Calculated properties

CsErS₄ [#125]; PBEsol (remark: not the ground state); atomic volume: 24 Å³ per atom
zinc-blende gallium antimonide, (110) face, 8.8 Å thick layer; PET-OMat-S+D3(BJ) (machine-learned potential); surface energy γ: 0.7 J/m2
CeAgZnAs₂ [#156]; PBE; atomic volume: 22 Å³ per atom
ZnGaAlO4 [Imma]; HSE06; calculated widest gap in the density of states around E_F: 5.118 eV; calculated ε(lowest unoccupied) − ε(highest occupied): 5.118 eV
HfZrSi₂ [#11], (010) face, 5.7 Å thick layer; PBE; E_vac − E_F: 3.8 eV
Fe₂Ni, film with its surfaces parallel to the (101̄0) planes, film thickness ~10 Å, {211}-oriented with respect to the parent cubic axes; LDA; unit-cell parameter a: 2.373 Å; b-axis lattice constant: 3.900 Å; avg. NN distance r_NN: 2.312 Å; vertical height h between the lowest and highest atoms: 8.795 Å
galena (PbS) [Fm-3m]; SevenNet-l3i5 (machine-learned potential); max. Γ phonon freq. (computed cell): 104.1 cm⁻¹
HfZrTiSe₆ [#146], two-dimensional crystal, 1 ML; rev-vdW-DF2 (remark: doubtful: the gap is so narrow that the bands may be crossed or inverted); calculated minimum direct band gap: 0.606 eV
Ce₂Cu₃Zn [#8], (010) face, 4.4 Å thick layer; PBEsol; E_vac − E_F: 3.5 eV
In₂AlGaO₆ [#8]; PBEsol (remark: doubtful: it includes the strain energy of another functional's geometry); heat of formation: -2.1 eV/atom
WMoS₂Se₂ [#6], two-dimensional crystal, 2-layer; r2SCAN+D3(BJ); cleavage energy: 0.5 J/m2
Cd6TeS3Se2 [Cm]; r²SCAN; CBM effective mass: 0.12 mₑ